DFT results

monoclinic TaMoSe4 (Cm), -1% biaxial strain in the (100) plane
functional: PBE+D3(BJ)
lattice constant a: 12.61 Å
unit cell dimension b: 3.325 Å
lattice constant c: 5.772 Å
density: 8.234 g/cm3
average nearest-neighbour interatomic distance: 2.546 Å
shortest Se nearest-neighbour distance: 2.538 Å

KLaZr2O6 (P4/mmm)
functional: DFT-PBEsol
lattice constant a: 4.093 Å
lattice constant c: 8.306 Å
density: 5.446 g/cm3
average nearest-neighbour interatomic distance: 2.217 Å
shortest Zr nearest-neighbour distance: 2.063 Å
distance from zirconium to the furthest atom in its first coordination sphere: 2.090 Å

rhombohedral Pb4Sn3Se7 (R-3m), +1% biaxial strain in the (0001) plane
functional: DFT (LDA)
lattice constant a: 4.271 Å
lattice constant c: 71.75 Å
density: 7.638 g/cm3
average nearest-neighbour interatomic distance: 2.986 Å
shortest Se nearest-neighbour distance: 2.963 Å
distance from selenium to the furthest atom in its first coordination sphere: 3.028 Å

SbTaO4 (Cmmm)
functional: DFT-PBE
lattice constant a: 7.109 Å
unit cell dimension b: 7.284 Å
lattice constant c: 3.208 Å
density: 7.330 g/cm3
average nearest-neighbour interatomic distance: 2.046 Å
measured: SbTaO4 (stibiotantalite, Pna21): density = 7.53 g/cm³

rhombohedral ordered Ba0.5Ca0.5FCl (R-3m), at 2 GPa
functional: DFT-PBE
lattice constant a: 4.138 Å
lattice constant c: 28.22 Å
density: 3.408 g/cm3
average nearest-neighbour interatomic distance: 2.725 Å
shortest Ca nearest-neighbour distance: 2.494 Å
distance from calcium to the furthest atom in its first coordination sphere: 2.494 Å

TiCrN2 (R-3m), at 6 GPa
functional: DFT-PBEsol
lattice constant a: 2.962 Å
lattice constant c: 13.71 Å
density: 6.115 g/cm3
average nearest-neighbour interatomic distance: 2.046 Å
shortest N nearest-neighbour distance: 2.036 Å
distance from nitrogen to the furthest atom in its first coordination sphere: 2.078 Å

monoclinic ordered AlTa0.5Nb0.5O4 (Cm), -1.2% biaxial strain in the (010) plane
functional: DFT-PBE
lattice constant a: 12.12 Å
unit cell dimension b: 3.835 Å
lattice constant c: 6.447 Å
density: 5.305 g/cm3
average nearest-neighbour interatomic distance: 1.867 Å
shortest O nearest-neighbour distance: 1.781 Å

CdMg2ZnO4 (Amm2), -2.4% biaxial strain in the (001) plane
functional: DFT-PBEsol
lattice constant a: 3.251 Å
unit cell dimension b: 7.698 Å
lattice constant c: 8.406 Å
density: 4.585 g/cm3
average nearest-neighbour interatomic distance: 1.969 Å
shortest Zn nearest-neighbour distance: 1.984 Å